amorphous Ga17Te77Se6 / r²SCAN+rVV10 (remark: a learned potential made the glass) / gravimetric density 5.494 g/cm³ / Young's modulus 22.1 GPa / mean coordination 2.64 / average bond distance 2.718 Å / energy of formation -0.0836 eV per atom
In28.9Sn6.3Zn4.4O60.4 glass / r²SCAN+rVV10 (remark: a learned potential made the glass) / gravimetric density 6.755 g/cm³ / Young's modulus 110 GPa / average cation coordination 5.60 / average bond distance 2.137 Å / energy of formation -1.76 eV per atom
amorphous Ge40As21Se39 / r²SCAN+rVV10 (remark: a learned potential made the glass) / gravimetric density 4.732 g/cm³ / Young's modulus 31.1 GPa / mean coordination 3.02 / average bond distance 2.457 Å / energy of formation -0.0699 eV per atom
amorphous Al47Ti30Hf15Si8 oxide / r²SCAN+rVV10 (remark: a learned potential made the glass) / gravimetric density 4.498 g/cm³ / Young's modulus 148 GPa / average cation coordination 5.23 / average bond distance 1.903 Å / energy of formation -3.30 eV per atom
Zr12.4La8.9Nb7.9Y5.2O65.6 glass / r²SCAN+rVV10 (remark: a learned potential made the glass) / gravimetric density 5.546 g/cm³ / Young's modulus 110 GPa / average cation coordination 6.58 / average bond distance 2.237 Å / energy of formation -3.55 eV per atom
Al23Hf18.1O35.3N23.6 glass / r²SCAN+rVV10 (remark: a learned potential made the glass) / gravimetric density 6.644 g/cm³ / Young's modulus 174 GPa / average cation coordination 5.01 / average bond distance 1.993 Å / energy of formation -2.61 eV per atom
Hf32.8Si2.1O56N9.1 glass / r²SCAN+rVV10 (remark: a learned potential made the glass) / gravimetric density 9.327 g/cm³ / Young's modulus 155 GPa / average cation coordination 6.20 / average bond distance 2.102 Å / energy of formation -3.38 eV per atom
amorphous Si77Y18B5 oxynitride with 43% N / r²SCAN+rVV10 (remark: a learned potential made the glass) / gravimetric density 3.156 g/cm³ / Young's modulus 124 GPa / average cation coordination 4.37 / average bond distance 1.855 Å / energy of formation -2.22 eV per atom
non-crystalline CoFeNbP (atomic ratio Co:Fe:Nb:P = 48:30:11:11) / r²SCAN (remark: a learned potential made the glass) / gravimetric density 8.103 g/cm³ / mean coordination 12.4 / average bond distance 2.581 Å / energy of formation -0.0604 eV per atom
Hf24Al7.9Ta2.4O65.8 glass / r²SCAN+rVV10 (remark: a learned potential made the glass) / gravimetric density 8.121 g/cm³ / Young's modulus 147 GPa / average cation coordination 5.96 / average bond distance 2.046 Å / energy of formation -3.57 eV per atom
GeAsTeSe glass (atomic ratio Ge:As:Te:Se = 25:24:13.3:37.7) / a learned potential / specific mass 4.521 g/cm³ / atomic number density ρ0 32.86 atoms/nm³ / mean coordination number ⟨r⟩ 2.765
Zn38.1In9.5O52.4 glass / r²SCAN+rVV10 (remark: a learned potential made the glass) / gravimetric density 5.918 g/cm³ / Young's modulus 94.3 GPa / average cation coordination 4.39 / average bond distance 2.024 Å / energy of formation -1.58 eV per atom